Computed values

r2SCAN meta-GGA predicts that the (11-20) rhombohedral Zn3Ti4N7 surface (R3, #146) has a surface energy of 1.46 J/m2.